First-principles data

L12 TiPd3 (space group No. 221), +1.2% biaxial strain parallel to (111) / TPSS (remark: doubtful: the average over energy may be far from the value at the Fermi level itself, and can even change the other way) / density of states within about 0.2 eV of the Fermi energy 0.590 states/eV per atom / Fermi-surface average of v_F 2.034 10⁵ m/s
tetragonal Mg5Zr3 (space group No. 139), -3% biaxial strain parallel to (001) / DFT-LDA / density of states within about 0.2 eV of the Fermi energy 0.931 states/eV per atom
tetragonal Y3PdAg2 (space group No. 123), keeping the Y3PdZn2 lattice / MS-PBEl / density of states within about 0.2 eV of the Fermi energy 0.672 states/eV per atom
antiperovskite La3InN, +4.5% (001) biaxial strain, out-of-plane dimension fixed / WC+SOC / density of states within about 0.2 eV of the Fermi energy 0.563 states/eV per atom
tetragonal Rb2Sc2Bi2S (space group No. 139) / r2SCAN+rVV10 / density of states within about 0.2 eV of the Fermi energy 0.197 states/eV per atom
tetragonal Ir4Ag3 (space group No. 139) / vdW-DF-cx / density of states within about 0.2 eV of the Fermi energy 0.694 states/eV per atom
orthorhombic Cu5Sn (space group No. 65), pressurized to 16 GPa / r2SCAN meta-GGA / density of states within about 0.2 eV of the Fermi energy 0.259 states/eV per atom
tetragonal V2PdSi2 (space group No. 127), -2.25% (001) biaxial strain, out-of-plane dimension fixed / DFT (PBEsol) / density of states within about 0.2 eV of the Fermi energy 0.793 states/eV per atom / energy relative to the unstrained structure 21.44 meV/atom / average in-plane stress (tensile positive) -11.93 GPa
tetragonal Zr4W (space group No. 87) / r2SCAN+SOC / density of states within about 0.2 eV of the Fermi energy 1.176 states/eV per atom
monoclinic Fe2Co3Pt4 (space group No. 12) / HSE06 hybrid DFT / density of states within about 0.2 eV of the Fermi energy 0.313 states/eV per atom / spin polarization around the Fermi energy -36.81 % / maximum local spin moment 3.534 μB
β′-TaRu, -1% biaxial strain parallel to (100) / TPSS / density of states within about 0.2 eV of the Fermi energy 0.996 states/eV per atom / Fermi-surface average of v_F 4.820 10⁵ m/s / energy relative to the unstrained structure 3.869 meV/atom / average in-plane stress (tensile positive) -3.687 GPa
tetragonal Ge3C2 (space group No. 119) / r2SCAN+rVV10 / density of states within about 0.2 eV of the Fermi energy 0.255 states/eV per atom
Ir7Ni3 (space group C2/m), +2.25% biaxial strain in the (001) plane / BEEF-vdW / density of states within about 0.2 eV of the Fermi energy 1.474 states/eV per atom / spin polarization around the Fermi energy 1.31 % / maximum local spin moment 0.471 μB
cubic ZrAg3 (space group No. 221) / TM / density of states within about 0.2 eV of the Fermi energy 1.442 states/eV per atom / Fermi-surface average of v_F 2.573 10⁵ m/s
MgCuAs (space group I41md) / r2SCAN meta-GGA / density of states within about 0.2 eV of the Fermi energy 0.263 states/eV per atom
orthorhombic AuCu4In (space group No. 65) / r2SCAN meta-GGA / density of states within about 0.2 eV of the Fermi energy 0.285 states/eV per atom
Fe2Si (space group P-62m) / DFT (PBEsol) / density of states within about 0.2 eV of the Fermi energy 0.683 states/eV per atom / spin polarization around the Fermi energy -53.69 % / maximum local spin moment 2.172 μB
cubic Zr3Rh (space group No. 223) / MS-B86bl / density of states within about 0.2 eV of the Fermi energy 1.277 states/eV per atom
rhombohedral Sc4Ag2LiAl (space group No. 166) / WC / density of states within about 0.2 eV of the Fermi energy 1.096 states/eV per atom
rhombohedral Mo2O3 (molybdenum sesquioxide) (space group No. 167), [11-20] axis strained uniaxially by +2% / DFT (PBEsol) / density of states within about 0.2 eV of the Fermi energy 0.161 states/eV per atom / energy relative to the unstrained structure 3.767 meV/atom / tension-positive uniaxial stress 5.818 GPa
rock salt mercury oxide (space group No. 225) / DFT (PBEsol) / density of states within about 0.2 eV of the Fermi energy 0.391 states/eV per atom / Fermi-surface average of v_F 3.213 10⁵ m/s
Rh (space group Fm-3m), +2.4% uniaxial strain along [111], other dimensions held / r2SCAN meta-GGA / density of states within about 0.2 eV of the Fermi energy 1.324 states/eV per atom / Fermi-surface average of v_F 6.036 10⁵ m/s / energy relative to the unstrained structure 13.05 meV/atom / tension-positive uniaxial stress 12.00 GPa
Fe2Co3Ni4 (space group C2/m) / HSE06 hybrid DFT / density of states within about 0.2 eV of the Fermi energy 0.279 states/eV per atom / spin polarization around the Fermi energy -25.92 % / maximum local spin moment 3.276 μB
tetragonal MnFePtNi (space group No. 99) / DFT (PBEsol) (remark: not the ground state) / density of states within about 0.2 eV of the Fermi energy 1.262 states/eV per atom / Fermi-surface average of v_F 2.213 10⁵ m/s / spin polarization around the Fermi energy -69.76 % / maximum local spin moment 3.466 μB